Computed values

At the r2SCAN + SOC level, ThCo2Si2 [I4/mmm] shows a MCA constant of -3.35 MJ/m³ and a MAE of -0.82 meV per magnetic atom.
According to r²SCAN, VRh6Ir [P4/mmm, no. 123] has a magnitude of e²qQ/h at the Ir site of 87.2 MHz and a highest-frequency Ir NQR line of 43.6 MHz.
According to r2SCAN with HSE06 band edges, S on N's site in spinel Sn3N4 [Fd-3m] (in equilibrium with the phases into which the crystal would decompose) (remark: further charges may be stable) has a formation energy E_f of the defect with charge +1 for a Fermi level at the top of the valence band of -0.20 eV.
At the r2SCAN+rVV10 with HSE06 band edges level, tetragonal Bi2O2Se(112) on a tetragonal BaAl2Te4(100) substrate (remark: this method missed its lab check) shows an Ec(Bi2O2Se) - Ec(BaAl2Te4) of -1.06 eV.
According to r2SCAN+rVV10, H2SeO4 [P2_12_12_1, no. 19] has a lattice vibrational entropy at 50 K of 13.3 J/(mol K).
According to r²SCAN, Fe5NiPt2 [Pbam] has an EFG asymmetry (Ni) of 0.03, a principal EFG component Vzz at the Pt site of -2.49 ×10²¹ V/m² and an EFG asymmetry (Pt) of 0.33.
At the r2SCAN + SOC level, GeAs4Te7 [P-3m1, no. 164] (remark: The undoped crystal's own electrons and holes change the coefficient by 10 μV/K or more up to 10¹⁸ per cm³ at 300 K, up to 10¹⁹ at 600 K and up to 10²⁰ at 900 K, and the second set's often at heavier doping and lower temperature too. Those values, of which some even have their sign reversed, hang on the gap, and on giving electrons and holes the same relaxation time. r2SCAN usually makes a gap too narrow) shows a σ/τ (undoped, 600 K) of 1.7 ×10¹⁸ per Ω m s and a σ/τ (undoped, 900 K) of 5.1 ×10¹⁸ per Ω m s.
According to r²SCAN, gold-197 Mössbauer spectra of Ba8Au2In3 [Cmmm, no. 65] has a Mössbauer quadrupole splitting of gold of 0.56 mm/s, a principal EFG component Vzz at the Au site of 5.22 ×10²¹ V/m² and an EFG asymmetry (Au) of 0.19.
According to r2SCAN + SOC, KBiP2S6 [P2_1, no. 4] has an undoped Seebeck coefficient along the second-best conducting direction at 900 K of -123 μV/K.
At the r²SCAN level, the Mg2Er/AlGaN2(10-10) interface shows a specific interface energy γi of -0.97 J m⁻².
According to r2SCAN+rVV10 with HSE06 band edges, Bi2Te2S/GeBi2Te4 bilayer (remark: this method failed a lab check: barrier for holes) has an Ev(GeBi2Te4) - Ev(Bi2Te2S) of 0.259 eV.
At the r2SCAN + SOC level, holes in the valence band of Ba3(BO3)P [P6_3/mmc, no. 194] shows a Seebeck coefficient S at T = 600 K and doping concentration 1e+21 cm⁻³ of 98 μV/K.
According to r²SCAN, a substitutionally disordered alloy of Ge0.75Ir0.25O2 [P4_2/mnm, no. 136] has a mean abs. μ_spin in Ir spheres of 0.35 μB.
According to r²SCAN, apatite-type Sr5V3O12Br (T/K = 300) has a frequency at 50% cumulative lattice thermal conductivity for 100 nm grains of 51 1/cm.
At the r²SCAN level, TaWIr2 [P4/mmm, no. 123] shows a principal EFG component Vzz at the Ir site of -2.29 ×10²¹ V/m², an EFG asymmetry (Ir) of 0.56, a magnitude of e²qQ/h at the Ir site of 45.2 MHz and a highest-frequency Ir NQR line of 23.7 MHz.
According to r2SCAN with HSE06 band edges, a Mg-on-In substitution (Mg_{In}) in calcium ferrite-type strontium indate (Wyckoff position 4c at (0.07, 0.25, 0.39), growth conditions giving the defect its lowest formation energy) has a defect formation energy at mid-gap of 0.96 eV.
At the r²SCAN level, KMn3FeO8 [Cm, no. 8] shows a Néel temperature TN of 143 K, a magnetic transition temperature from mean-field theory (MFT) of 295 K, a Weiss temperature θW of -293 K, a magnon bandwidth of 65 meV, a maximum magnon velocity of 12 km s⁻¹ and a minimum magnon velocity v_min of 4.1 km s⁻¹.
At the HSE06 + SOC level, holes in the valence band of BaBi2O5 [Cmcm, no. 63] shows a Seebeck coefficient S at T = 600 K and doping concentration 1e+19 cm⁻³ of 6 μV/K.
According to r²SCAN, LaIrSi2 [R-3m] has a principal EFG component Vzz at the Ir site of 21.5 ×10²¹ V/m² and an EFG asymmetry (Ir) of 0.00.
At the DD-RSH-CAM level, a H interstitial (H_{i}) in KZr(HPO4)(PO4) [P2/c, no. 13] shows a transition level (-/+) above Ev of 6.22 eV and a transition level (-/+) below Ec of 2.88 eV.
According to r2SCAN+U, HoVO3 [P21/c] (remark: 4f levels left out) has a computed smallest direct gap of 1.36 eV.
According to r²SCAN, PbAlIO6 [P312, no. 149] has a per-axis rms displacement of Pb atoms from equilibrium at 0 K of 0.036 Å, a per-axis rms displacement of Al atoms from equilibrium at 0 K of 0.045 Å, a per-axis rms displacement of I atoms from equilibrium at 0 K of 0.029 Å and a per-axis rms displacement of O atoms from equilibrium at 0 K of 0.055 Å.
At the r2SCAN+rVV10 shifted to the HSE06 gap level, FeMo2O8(O2) [P-1, no. 2] shows a static refractive index n(0) of 2.18, a high-frequency dielectric constant ε∞ of 4.75, a real refractive index (589 nm) of 2.33, a birefringence Δn at long wavelengths of 0.254, an optical anisotropy Δn (589 nm) of 0.385 and an E_onset (direct absorption, α = 1/μm) of 2.63 eV.
According to r2SCAN+U, Tl2HgPuCl6 [R3, no. 146] has a principal EFG component Vzz at the Hg site of -0.36 ×10²¹ V/m², an EFG asymmetry (Hg) of 0.00, a magnitude of e²qQ/h at the Hg site of 3.38 MHz and a highest-frequency Hg NQR line of 1.69 MHz.